Calculated properties

According to r²SCAN, a pair of substitutional ruthenium atoms on the Al sublattice of Al (#225) (cell with 108 lattice sites, actual separation 3.12 Å, nominal site separation 2.82 Å, 4 mutual host neighbours) has a change in relaxation volume upon pair formation of 3.3 Å^3, a maximum host-atom displacement of 0.20 Å, a QTAIM atomic charge q(Ru) of -3.45 e, a shortest ruthenium-aluminum distance of 2.65 Å and an offset Δr(Ru) from the lattice site of 0.15 Å.
According to transition-state theory on HSE06-D3(BJ)//r²SCAN+rVV10, the reaction Si-H* + MoOCl4 → Si-(MoOCl4·H)* on 4H-SiC(0001), with one H on each top Si atom (0.98 nm² cell, gas at 10 Pa) (remark: r2SCAN+rVV10 missed its lab check on sticking probabilities; an electron probably moves on adsorption; on the hexagonally stacked one of this polytype's two terraces; the product can fall back, so it assumes a further step that takes 1 s) has a lg(r_net / s⁻¹) per site, competing pathways excluded, T = 150 °C of -11.9, a lg(r_net / s⁻¹) per site, competing pathways excluded, T = 250 °C of -9.8, a lg(r_net / s⁻¹) per site, competing pathways excluded, T = 350 °C of -8.4 and a lg(r_net / s⁻¹) per site, competing pathways excluded, T = 450 °C of -8.3.
According to harmonic transition-state theory on optB88-vdW//rev-vdW-DF2, the dissociation of adsorbed BH3 into adsorbed BH2 and H on B-precovered Mo(110) (23.2 B atoms per nm²) (A = 1.12 nm²) (remark: the same calculation in rev-vdW-DF2 missed its lab check on clean surfaces' barriers; an adsorbed state may be short-lived) has a log10 of the reverse rate coefficient in s⁻¹ per surface site at 300 °C, for unit coverages of the reacting species of 8.8.
According to r²SCAN+rVV10//rev-vdW-DF2, the solid phase of Cr(C6H6)2 (molecular crystal, space group Pa-3, 4 formula units per primitive cell) (remark: the same calculation in rev-vdW-DF2 missed its lab check on differences between like compounds) has a vibrationless sublimation energy Δ_subE at 0 K of 101.0 kJ mol⁻¹ and a latent heat of sublimation at 298 K of 96.1 kJ mol⁻¹.
According to rev-vdW-DF2, Al(CH3CH(CH3)O)Cl adsorbed on Al-terminated γ-TiAl(110) has an adsorbate net charge from Bader charge analysis of -0.70 e, a work function shift on adsorption at 1 adsorbate per 1.37 nm² of -0.12 eV and a highest-frequency harmonic mode of the adsorbate of 3019 cm^-1.
At the r²SCAN level, N on O's site next to a vacancy of O in hexagonal La2O3 (P-3m1) (charge -1, on the O site with 6 La at 2.73 Å and the O site with 4 La at 2.37 to 2.45 Å) (remark: leaves out electrons in basins with no nucleus) shows an avg. Bader charge (2 La sites, 2.0 Å from defect center) of 1.88 e, a Bader charge on a single La atom at 2.9 Å from the defect centre of 1.94 e, an avg. Bader charge (2 O sites, 3.2 Å from defect center) of -1.38 e, a Bader charge on a single O atom at 3.3 Å from the defect centre of -1.44 e, a Bader charge on a single La atom at 3.4 Å from the defect centre of 2.01 e and a Bader charge on a single La atom at 3.5 Å from the defect centre of 1.91 e.
At the RPBE//r²SCAN+rVV10 level, the reaction Mg* + PMe3(g) → Mg(PMe3)* at a top Mg atom (originally bonded to 5 Cl) on MgCl2(10-14) (1.56 nm² cell) (remark: not checked against measurements) shows a reaction energy for uptake of the ligand of -0.44 eV.
At the ωB97X-D3(BJ) level, gaseous IrOF⁻ (doublet, anion of: fluorooxoiridium) shows a harmonic vibrational wavenumber (mode 1 of 4, in increasing order) of 61 cm^-1, a harmonic vibrational wavenumber (mode 2 of 4, in increasing order) of 64 cm^-1, a harmonic vibrational wavenumber (mode 3 of 4, in increasing order) of 577 cm^-1 and a harmonic vibrational wavenumber (mode 4 of 4, in increasing order) of 1000 cm^-1.
According to PBEsol, wurtzite GaN containing 8.33 at.% boron relative to total cations (fully relaxed Ga44B4N48 supercell, one special quasi-random structure) (remark: not checked against measurements) has a cell parameter a of 3.130 Å and a unit-cell parameter c of 5.102 Å.
According to ωB97M-V/SMD//B3LYP-D4, the intermediate in the aqueous cleavage of the Si-O bond of Si(CH2NH2)(OH)2-OSiH3 (a cluster model of a low-k film or a silane's monolayer) by HF (3 further explicit waters, etchant at 1 mol/L, associative path; at this point: adduct) has a Wiberg bond order (WBO) of the silicon–oxygen bond to the leaving group of 0.51, a charge of the central Si in Knizia's intrinsic atomic orbital scheme of 1.82 e, an IAO-derived partial atomic charge on the O being displaced of -1.03 e and a Si-F Wiberg bond order (new bond) of 0.46.
According to LAK ΔSCF on r²SCAN geometries, an In atom (neighbours O at 2.15, 2.15, 2.21 and 2.28 Å; H at 1.75 Å; nearest metal Zn at 2.87 Å; 1.75 Å from the defect) at interstitial H (charge -1; as H on metal; nearest metals In at 1.8 Å, In at 2.5 Å, In at 2.9 Å, In at 3.2 Å and Zn at 3.3 Å) in amorphous indium gallium zinc oxide with an atomic ratio of In:Ga:Zn = 2:1:3 (remark: not checked against measurements; a learned potential made the glass; usually not the lowest form at this charge; without the cell's charged background, about 0.2 eV higher per unit of positive charge) has an In 3d core-level binding energy shift relative to the In average in the defect-free film of -0.10 eV.
According to r²SCAN, a Zn atom (bonded to 4 O; 3.89 Å from the defect) at an O vacancy holding one H (charge +1; as H on metal; the missing O was bonded to 1 In, 1 Ga and 1 Zn; nearest metals Ga at 1.5 Å, Zn at 2.4 Å, In at 3.3 Å, Zn at 3.4 Å and Zn at 3.4 Å) in low-density amorphous structure of InGaZnO4 at 5.24 grams per cubic centimetre (remark: such values missed their lab check; a learned potential made the glass) has a ⁶⁷Zn NQCC (C_Q) of -22.2 MHz and an electric field gradient asymmetry parameter of 0.78.